Simulation summary

With harmonic transition-state theory on r²SCAN+rVV10//rev-vdW-DF2, we obtain for the CH3NCH + O → CH3NC + OH reaction with all species adsorbed on Cu(111) (remark: the same calculation in rev-vdW-DF2 missed its lab check on barriers) a log10 of the forward rate constant in s⁻¹ (200 °C, per site at unit coverages) of 5.9, a log10 of the forward rate constant in s⁻¹ (300 °C, per site at unit coverages) of 7.3, a log10 of the forward rate constant in s⁻¹ (400 °C, per site at unit coverages) of 8.2 and a log10 of the backward rate constant in s⁻¹ (300 °C, per site at unit coverages) of 1.5.
Calculations on the gas-phase dissociative electron attachment e⁻ + SiF2(OMe) → SiF(OMe) + F⁻ with PBE0-D3(BJ)//ωB97X-D3(BJ) (remark: not checked against measurements) yield a thermochemical threshold energy at 0 K of 1.27 eV.
With DFT-r2SCAN, we obtain for an O atom (bonded to 2 Ga and 2 Zn; 3.06 Å from the defect) at interstitial H (charge -1; as a hydroxyl; nearest metals Ga at 2.3 Å, Ga at 2.4 Å, Zn at 2.6 Å, Zn at 2.6 Å and Zn at 2.6 Å) in amorphous InGaZnO_x (In/Ga/Zn molar ratio 2/1/1) (remark: such values missed their lab check; a learned potential made the glass; it may ionize in a larger cell; metals trap two of the electrons, and in HSE06 such forms are almost never as stable as charge +1) a quadrupole coupling C_Q of ¹⁷O of 2.24 MHz and a field-gradient asymmetry η of 0.67.
With HSE06 on r²SCAN geometries, we obtain for H-free amorphous silicon oxycarbide (9% C) with one extra K atom (charge state q = +1, arithmetic mean over cells) (remark: not checked against measurements; the glass is a bond-switching model; a lower path may be missing) a barrier to migrate 10 Å from its lowest site of 0.41 eV.
With LAK with a full core hole on r²SCAN geometries, we obtain for an O atom (neighbours Ga at 1.79 Å (which has 4 O), In at 2.08 Å (5 O), In at 2.12 Å (6 O)) in amorphous In-Ga oxide (In:Ga = 3:1) (defect-free, quenched sample 2, 1 eV broadening, energy scale calibrated to ZnO's measured peak) (remark: such values missed their lab check; a learned potential made the glass) an onset of the O K-edge absorption (where the cross-section reaches 0.25 Mb) of 532.03 eV, a centroid of the O K-edge absorption (over 528 to 548 eV) of 538.57 eV, a peak energy of the O K-edge absorption (1st of 4 peaks) of 533.9 eV, a peak energy of the O K-edge absorption (2nd of 4 peaks) of 536.5 eV, a peak energy of the O K-edge absorption (3rd of 4 peaks) of 540.3 eV and a peak energy of the O K-edge absorption (4th of 4 peaks) of 543.4 eV.
Calculations on the reaction MoCl4(g) + 2 HCHO(g) → Mo(s) + 2 CO(g) + 4 HCl(g) with RPBE//rev-vdW-DF2 (remark: this method missed its lab check, putting depositions too far uphill) yield an electronic reaction energy of 1.39 eV, a reaction free energy with each gas at 1 bar (200 °C) of -0.71 eV, a reaction free energy with each gas at 1 bar (300 °C) of -1.09 eV and a reaction free energy with each gas at 1 bar (400 °C) of -1.46 eV.
With transition-state theory on r²SCAN+rVV10, we obtain for the reaction O-H* + MoO2Cl2 → O-MoO2Cl* + HCl (first ligand exchange) on Si(111), with one OH on each top Si atom (1.15 nm² supercell) (remark: this method missed its lab check on barriers) a log10 of the rate of crossing the barrier in s⁻¹ (from the gas at 1 Torr, per free site, 100 °C) of 2.3, a log10 of the rate of crossing the barrier in s⁻¹ (from the gas at 1 Torr, per free site, 200 °C) of 1.8, a log10 of the rate of crossing the barrier in s⁻¹ (from the gas at 1 Torr, per free site, 300 °C) of 1.6, a log10 of the rate of crossing the barrier in s⁻¹ (from the gas at 1 Torr, per free site, 400 °C) of 1.4, a log10 of the rate constant of crossing the barrier in s⁻¹ (from the adsorbed state, 100 °C) of 3.2 and a log10 of the rate constant of crossing the barrier in s⁻¹ (from the adsorbed state, 200 °C) of 5.3.
With r²SCAN+rVV10 on rescaled r²SCAN geometries, we obtain for the point defect F_i in tungsten (W) in Im-3m, cubic (most favorable position, F 4-fold coordinated by W, with respect to F in gaseous F2) (remark: not checked against measurements) a solution energy (without zero-point energy) of 2.84 eV and a solution energy (with zero-point energy from r2SCAN) of 2.90 eV.
Calculations on P42/nmc tetragonal HfO2 containing 6.25% indium and 6.25% niobium on the metal sites (cell and ions relaxed to zero stress, single Hf28In2Nb2O64 SQS cell) with r²SCAN+rVV10 (remark: the tetragonal cell is distorted, and is tetragonal only on average) yield a density of 10.030 g/cm³ and an effective polar phonon frequency of 220 cm-1.
Calculations on an O vacancy holding one H in amorphous Ga-Zn oxide (Ga:Zn = 1:1) (charge 0, with H bonded to Ga at 1.69 Å, Zn at 1.83 Å, and 2.60 Å from the nearest O) with DFT-r2SCAN (remark: a learned potential made the glass) yield a Bader charge of H of -0.45 e.
Calculations on adsorbed layer of Ni atoms on Si-terminated NiSi2(111) (supercell area of 1.15 nm²) with r²SCAN+rVV10//rev-vdW-DF2 (remark: not checked against measurements; the surface itself rearranges; lies above a mixture of thinner and denser layers in rev-vdW-DF2) yield a mean formation energy per adsorbate (7.8 per nm², against Ni(s)) of -0.14 eV and a mean formation energy per adsorbate (10.4 per nm², against Ni(s)) of -0.19 eV.
With PBE0-D3(BJ)/SMD//B3LYP-D4, we obtain for the aqueous cleavage of the Si-F bond of Si(SiH3)3-F (a cluster model of silicon after a halogen's etch) by water (helped by NH4⁺) (3 further explicit waters, etchant at 1 mol/L, direct path with no adduct) (remark: this method missed its lab check; the change with temperature is unreliable) a log10 of the Eyring rate per bond in s⁻¹ (80 °C, 1 mol/L of etchant) of -0.9.
Calculations on gaseous SeOBr2 (name: dibromooxoselenium) with ωB97M-V//ωB97X-D3(BJ) yield a change in the cation's energy on relaxing from the neutral's geometry of -0.17 eV and a change in the anion's energy on relaxing from the neutral's geometry of -1.56 eV.
Calculations on an O atom (bonded to 1 Ga and 2 Zn; 3.12 Å from the defect) at an O vacancy holding one H (charge +1; as H on metal; the missing O was bonded to 1 In, 1 Ga and 1 Zn; nearest metals Zn at 1.8 Å, Ga at 2.2 Å, In at 2.2 Å, Ga at 3.2 Å and Zn at 3.7 Å) in amorphous InGaZnO4 of low density (4.75 g/cm³) with HSE06 on r²SCAN geometries (remark: such values missed their lab check; a learned potential made the glass) yield a quadrupole coupling C_Q of ¹⁷O of 6.00 MHz.
With r²SCAN+rVV10, we obtain for Si2H6 on an initially clean (10-10) surface of AlN (molecularly adsorbed at 1.08 per nm²) (remark: at best metastable, as a reacted form is lower in r2SCAN+rVV10) a shortest bond from adsorbate H to surface Al of 1.94 Å, a largest change in Si-H bond length on adsorption of 0.023 Å and a largest change in Si-Si bond length on adsorption of 0.018 Å.
Calculations on the gas-phase reaction MoO2HF → MoO2 + HF with ωB97M(2)//ωB97M-V (remark: not checked against measurements; the saddle lies below the separated products; the program warned about an electronic state; the products need a change of spin) yield an activation enthalpy at 298 K (one step) of 281.4 kJ/mol.
With r²SCAN+rVV10, we obtain for one Ar atom on unsupported monolayer graphene containing a six-atom ring vacancy with substitutional N at its 6 edge sites (at the top of the permeation barrier) a harmonic wavenumber of the guest with the sheet held still (highest mode) of 198 cm-1 and a harmonic wavenumber of the guest with the sheet held still (2nd highest mode) of 188 cm-1.
Calculations on the reaction O-H* + O-MoO2Cl* → (O)2MoO2* + HCl (later ligand exchange; following O-H* + MoO2Cl2 → O-MoO2Cl* + HCl; the grafted Mo is bonded to two O of the surface) on hydroxylated monoclinic HfO2(-111), with 2.3 terminal OH and 2.3 bridging OH per nm² (1.31 nm² cell) with ωB97M-V//r²SCAN+rVV10 (remark: not checked against measurements; includes a rearrangement after desorption) yield a desorption energy of the gaseous product of -1.04 eV.
Calculations on the point defect C_i in alpha-quartz silica (charge -1, spin 1/2, about C1 symmetry, nucleus: Si with 5 O at 1.64 to 1.84 Å, 3.01 Å from the atom with the most spin) with DFT-HSE06 (remark: the isotropic part lacks core polarization) yield a principal ²⁹Si hyperfine value (smallest in size) of -30.9 MHz, a principal ²⁹Si hyperfine value (middle in size) of -31.1 MHz and a principal ²⁹Si hyperfine value (largest in size) of -40.7 MHz.
With TASK on r²SCAN geometries, we obtain for arsenic-doped 4H-SiC (P6_3mc) containing 3.0×10²¹ cm⁻³ of substitutional As_Si (6.25% of that sublattice) (dopants: neutral and periodic, site: quasi-cubic, neighbors: 4 C, lattice: undoped r2SCAN, site symmetry: 3m, SOC: off) (remark: the same calculation in HSE06 missed its lab check; another form is close in energy, and other methods may prefer it) an optical effective mass (undoped host with as many electrons in rigid bands) of 0.490 m_e and a unscreened plasma energy (undoped host with as many electrons in rigid bands) of 2.92 eV.
Calculations on a Si vacancy with added 2 H near the interface of SiO2 on 4H-SiC(11-20) (2.3 Å into the 4H-SiC from interface 1) with DFT-HSE06 (remark: one site in one model; a broken-symmetry spin state; this method missed its lab check) yield a transition level above valence band of 4H-SiC (0/-1) of 1.54 eV.
With DFT-PBEsol, we obtain for a 5-atom Rh cluster on bare α-Al2O3(0001) (unreacted with the surface) (remark: the same calculation in r2SCAN+rVV10 missed its lab check; the flat form isn't level) an energy of the heaped or upright form less the flat-lying form of 0.26 eV.
Calculations on the gas-phase dissociative ionization e⁻ + CuO → Cu⁺ + O + 2 e⁻ with PBE0-D3(BJ)//ωB97X-D3(BJ) (remark: not checked against measurements) yield a thermochemical threshold energy at 0 K of 10.69 eV.
Calculations on amorphous In_3Ga_2Zn_1O_x with DFT-r2SCAN (remark: a learned potential made the glass; this method's gaps are too narrow, to judge by measurements; larger cells give narrower gaps) yield a calculated gap with tail states of 1.33 eV.